First-principles data

An atomically thin sheet of ordered In0.5Ga0.5Se (space group No. 8) (layer count 1) was studied in PET-OMAD-S+D3(BJ) (machine-learned potential), where its ΔE_f equals -0.4 eV atom⁻¹.

BaPtSi3 (space group I4mm) was studied in GGA-PBEsol, where its mean atomic volume equals 19 Å³/atom.